DFT results

We ran r2SCAN on Al3Li3Te2O12 (R3) and found that its formation enthalpy is -2.20 eV per atom.
We ran r2SCAN+rVV10 on strontium calcium sulfide (Sr3CaS4) (R-3m) and found that its formation enthalpy is -2.48 eV per atom.